r²SCAN+rVV10 predicts that YSbOSe2 (P4/nmm) has a 2p-projected electron count per O site in the occupied bands of 4.9, a barycentre of the filled part of the O 2p band referenced to the Fermi energy of -4.04 eV, a 4p-projected electron count per Se site in the occupied bands of 4.6 and a barycentre of the filled part of the Se 4p band referenced to the Fermi energy of -3.14 eV.